Calculated properties

hydroxylated monoclinic HfO2(-111) surface (2.3 terminal OH/nm², 2.3 bridging OH/nm²), C atom (bonded to 2 H and 2 C; one of 2 alike) of intact adsorbed BuOH, surface coverage 0.76 nm⁻² / r²SCAN ΔSCF on r²SCAN+rVV10 geometries (remark: not checked against measurements) / core-level C 1s binding-energy shift (relative to C bonded to 2 H and 2 C in gaseous BuOH, a mean over 2 such atoms) 0.04 eV / initial-state part of the C 1s shift (relative to C bonded to 2 H and 2 C in gaseous BuOH, a mean over 2 such atoms) 1.12 eV / final-state (screening) part of the C 1s shift (relative to C bonded to 2 H and 2 C in gaseous BuOH, a mean over 2 such atoms) -1.08 eV
CuAu-I ordered In0.5Ga0.5As, C–Sn complex (CAs–SnIn), In and Ga in alternate (001) planes (the real alloy is mostly random), charge 0, atom: C with 2 Ga at 2.07 Å, 1 Sn at 2.21 Å and 1 In at 2.29 Å, part of the defect / r²SCAN ΔSCF (remark: such values missed their lab check; one k-point can split like atoms by about 0.3 eV) / C 1s XPS chemical shift vs. C on the As site (q = -1) 0.62 eV / initial-state contribution to the C 1s core-level shift relative to substitutional C on the As site in charge state -1 0.63 eV / C 1s XPS shift due to final-state effects (referenced to carbon substituting for arsenic in the -1 charge state) -0.01 eV